Simulation summary

rhombohedral Cu4Ru in R-3m
functional: PBEsol+SOC
density of states within about 0.2 eV of the Fermi level: 0.698 states/eV per atom